Simulation summary

Q: What does LAK give for PbRuTeO6 in P312, No. 149?
A: The volume is 14.5 Å³ per atom.

Task: estimate the GFN1-xTB (tight binding) result for Cu3AgCl4 in I-42m (+0.8% biaxial strain in the (001) plane).
Answer: volume 22.3 Å³ per atom

Q: What does r2SCAN+rVV10 give for SrNiCuZn intermetallic in R3m, No. 160?
A: The electronic density of states near the Fermi level (within about 0.2 eV) is 0.486 states/eV per atom and the Fermi-surface average of vF is 5.163 10⁵ m/s.

Task: estimate the PBEsol result for the magnesium bismuth oxide Mg4Bi6O13 in Amm2, No. 38.
Answer: total (electronic + ionic) dielectric constant 48.4

Task: estimate the LDA result for the calcium magnesium telluride Ca2MgTe3 in P-3m1, No. 164.
Answer: volume 28.3 Å³ per atom

Task: estimate the PET-OMat-S+D3(BJ) (machine-learned potential) result for the lithium strontium copper oxide LiSr2CuO4 in P4/mmm, No. 123.
Answer: frequency of the lowest Γ-point optical mode (negative values denote imaginary frequencies) 115.2 cm⁻¹, κl,avg (300 K) 6.855 W/m·K, lattice thermal conductivity perpendicular to the c axis at 300 K 6.176 W/m·K, κL along the c axis at 300 K 8.213 W/m·K and direction-averaged lattice contribution to the thermal conductivity at 300 K with every element isotopically pure 6.923 W/m·K

Task: estimate the PBEsol result for CuInSn intermetallic in P42/mmc, No. 131.
Answer: frequency of the lowest Γ-point optical mode (negative values denote imaginary frequencies) 64.59 cm⁻¹, ρab (phonon-limited, 300 K) 7.291 μΩ-cm, c-axis resistivity due to electron-phonon scattering at 300 K 8.119 μΩ-cm, electron-phonon coupling constant λ 0.389 and conduction-electron mean free path at 300 K 13.74 nm

Q: What does PET-MAD-S 1.6+D3(BJ) (machine-learned potential) give for AcZn2PN4 in I-42m, No. 121 (+2.25% (100) biaxial strain)?
A: The volume is 12.5 Å³ per atom.

Q: What does r²SCAN give for RuGa2 intermetallic in Fddd, No. 70 (under 3 GPa)?
A: The frequency of the lowest Γ-point optical mode (negative values denote imaginary frequencies) is 83.13 cm⁻¹.

Q: What does HSE06 give for α-NbPd3 (sheared by +3.6% between the [110] and [001] axes)?
A: The electronic density of states near the Fermi level (within about 0.2 eV) is 0.336 states/eV per atom, the Fermi-surface average of vF is 5.922 10⁵ m/s, the ΔE vs. the undeformed cell is 7.096 meV/atom and the shear stress τ is 4.182 GPa.

Task: estimate the PBEsol result for the calcium zirconium antimonide CaZrSb in P4/nmm, No. 129.
Answer: elastic stiffness constant C33 116.9 GPa, elastic stiffness constant C44 35.18 GPa, direction-averaged Drude plasma frequency 2.711 eV, ħω_p,ab 3.279 eV, unscreened plasma frequency along c 0.740 eV and direction-averaged ρλ 32.70 10⁻¹⁶ Ω m²

Q: What does SCAN give for WPt3 intermetallic in Pm-3m, No. 221?
A: The electronic density of states near the Fermi level (within about 0.2 eV) is 1.346 states/eV per atom and the Fermi-surface average of vF is 3.099 10⁵ m/s.

Task: estimate the HSE06 result for WVSiN in Pmm2, No. 25.
Answer: computed band-gap energy 0.00 eV

Task: estimate the LDA result for LuZrZn6 intermetallic in P-6m2, No. 187 (remark: doubtful: it includes the strain energy of another functional's geometry).
Answer: formation energy from the elements -0.29 eV/atom

Task: estimate the SCAN result for the magnesium mercury selenide MgHgSe2 in I-42d, No. 122.
Answer: computed band-gap energy 1.11 eV

Q: What does MS1 give for Pt4GaAl3 intermetallic in P4/mmm, No. 123?
A: The volume is 14.3 Å³ per atom.

Q: What does PBEsol give for TaCr7 intermetallic in I4/mmm, No. 139?
A: The formation energy from the elements is 0.06 eV/atom.

Q: What does r2SCAN+D3(BJ) give for InGa3Ge4O14 in R-3m, No. 166?
A: The volume is 9.7 Å³ per atom.

Task: estimate the r²SCAN result for GeSn2S5Se in P3m1, No. 156.
Answer: computed band-gap energy 0.67 eV

Task: estimate the HSE06+D3 result for H3SBr in R3m, No. 160 (-3% [1-100] uniaxial strain).
Answer: computed lowest direct bandgap 5.779 eV, ΔE vs. the undeformed cell 0.694 meV/atom and σ (uniaxial, tension positive) -0.477 GPa

Q: What does HSE12s give for Sc4Ru3In intermetallic in P4/mmm, No. 123?
A: The computed band-gap energy is 0.00 eV.

Q: What does r2SCAN+D3(BJ) give for Be4TeSe3 in Amm2, No. 38?
A: The volume is 19.0 Å³ per atom.

Task: estimate the LDA result for CsRb2InBr2Cl2 in P2/m, No. 10.
Answer: me* 0.68 m_e

Task: estimate the r²SCAN result for the cadmium mercury zinc telluride CdHg3ZnTe5 in R3m, No. 160 (remark: without LO-TO splitting).
Answer: maximum zone-center phonon frequency (no LO-TO splitting) 178 cm⁻¹

Q: What does PET-OMat-S+D3(BJ) (machine-learned potential) give for InGaSSe in R3m, No. 160 (-1% (0001) biaxial strain)?
A: The ΔE vs. the undeformed cell is 1.503 meV/atom and the mean in-plane normal stress in the tension-positive convention is -1.007 GPa.

Q: What does PBEsol give for K3NaC4N4 in Pm, No. 6?
A: The volume is 35.2 Å³ per atom.

Q: What does PBEsol give for LaNiBi intermetallic in F-43m, No. 216 (sheared by +3.6% between the [001] and [110] axes) (remark: without LO-TO splitting)?
A: The maximum zone-center phonon frequency (no LO-TO splitting) is 144 cm⁻¹.

Q: What does MACE-MPA-0 (machine-learned potential) give for the barium calcium tin sulfide Ba3Ca2SnS6 in C2, No. 5?
A: The compression modulus is 39 GPa.

Task: estimate the PBEsol result for PdCuIn2 intermetallic in P4/mmm, No. 123 (remark: without LO-TO splitting).
Answer: maximum zone-center phonon frequency (no LO-TO splitting) 170 cm⁻¹

Task: estimate the HSE06 result for Ti6HfV2In3 intermetallic in Cmmm, No. 65.
Answer: frequency of the lowest Γ-point optical mode (negative values denote imaginary frequencies) -85.87 cm⁻¹

Q: What does MACE-MPA-0 (machine-learned potential) give for Ir4P4Te3S in R3 (+1.5% biaxial strain in the (0001) plane)?
A: The ΔE vs. the undeformed cell is 7.064 meV/atom and the mean in-plane normal stress in the tension-positive convention is 4.020 GPa.

Task: estimate the rVV10 result for HfWMo2Te8 in C2.
Answer: computed band-gap energy 0.00 eV